Computed values

| compound | symmetry | functional | SOC-induced valence-band spin splitting [meV] | spin-splitting coefficient αVB [eV Å] | conduction-electron spin splitting [meV] | SOC-induced spin-splitting parameter α (conduction band) [eV Å] |
|---|---|---|---|---|---|---|
| KAuS2 | P4/mbm | r2SCAN+SOC | 0.00 | 0.00 | 0.00 | 0.00 |